DFT results

When P at the Ir(111)/TiN(111) coincidence interface with N-terminated TiN (Γ = 1/1.02 atoms/nm², 16:13 interface supercell, twisted by 13.9°, TiN lattice strained 0.8% and 0.8%) is calculated with PBEsol (remark: not checked against measurements; an idealized interface, with no sites tried inside the TiN), the impurity segregation energy from substitutional solution in bulk iridium, energetically most favourable site (negative if bound) is -2.45 eV.

We ran r2SCAN on Co at the Σ5 (310)[001] symmetric tilt grain boundary in fcc Ir (substituting for Ir 1.8 Å from the boundary plane, one solute atom per 0.94 nm²) (remark: this method missed its lab check) and found that its dopant or impurity segregation energy, bulk Ir substitutional site as zero (negative if trapped) is -0.04 eV.

When S at the coincidence-lattice interface between Ir(111) and Si-terminated 3C-SiC(111) (on the highest-compression Ir site, 1 solute per 0.77 nm², 4:3 surface-cell ratio, 30° in-plane rotation, SiC under 1.9% and 1.9% strain) is calculated with r2SCAN (remark: not checked against measurements; an idealized interface, with no sites tried inside the SiC; the solute relaxes over 1 Å off that site), the dopant or impurity segregation energy, bulk Ir substitutional site as zero (negative if trapped) is -0.69 eV.

When Cu at the coincidence interface of Ir(111) with O-terminated α-quartz SiO2(0001) (one solute atom per 0.83 nm², matched at 13:4 surface cells, rotated by 13.9°, SiO2 strained by -0.4% and -0.4%) is calculated with PBEsol (remark: not checked against measurements; an idealized interface, with no sites tried inside the SiO2; the partner has distorted), the impurity segregation energy from substitutional solution in bulk iridium, energetically most favourable site (negative if bound) is -0.98 eV.

We ran r2SCAN on Th at the Ir(111)/β-Si3N4(0001) coincidence interface (Γ = 1/1.60 atoms/nm², 25:3 interface supercell, twisted by 30°, Si3N4 lattice strained 3.2% and 3.2%) (remark: not checked against measurements; an idealized interface, with no sites tried inside the Si3N4) and found that its impurity segregation energy from substitutional solution in bulk iridium, energetically most favourable site (negative if bound) is -5.85 eV.

We ran PBEsol on solute O at the coherent Ir(111)/Ru(0001) heterointerface (interfacial solute density of one atom per 0.77 nm², 1:1 surface cells in coincidence at 0°, ruthenium layer strained by 0.5% and 0.5%) (remark: not checked against measurements; an idealized interface, with no sites tried inside the Ru) and found that its impurity segregation energy from substitutional solution in bulk iridium, energetically most favourable site (negative if bound) is -0.79 eV.

When sulfur at the coincidence-lattice interface of iridium (111) with the aluminum-terminated (0001) face of α-phase Al2O3 (minimum-energy interstitial site, 1 solute atom/0.77 nm², supercell matching 3:1 surface cells, rotation θ = 30°, ε(Al2O3) = -1.1%, -1.1%) is calculated with r2SCAN (remark: not checked against measurements; an idealized interface, with no sites tried inside the Al2O3; the cell's two interfaces act on each other across the thin layer), the dopant or impurity segregation energy, bulk Ir substitutional site as zero (negative if trapped) is -0.12 eV.

We ran PBEsol on O at the Ir/TaN coincidence phase boundary, (111) plane of Ir against the Ta-terminated (0001) plane of WC-type TaN (Γ = 1/1.02 atoms/nm², 16:13 interface supercell, twisted by 13.9°, TaN lattice strained 2.7% and 2.7%) (remark: not checked against measurements; an idealized interface, with no sites tried inside the TaN) and found that its impurity segregation energy from substitutional solution in bulk iridium, energetically most favourable site (negative if bound) is -4.56 eV.

We ran PBEsol on Cl at the coincidence interface of Ir(111) with Ti(0001) (one solute atom per 1.02 nm², matched at 16:13 surface cells, rotated by 13.9°, Ti strained by 2.7% and 2.7%) (remark: not checked against measurements; an idealized interface, with no sites tried inside the Ti; the interface's composition is only metastable; a lower structure may exist; a lower, rearranged form isn't counted) and found that its impurity segregation energy from substitutional solution in bulk iridium, energetically most favourable site (negative if bound) is -2.04 eV.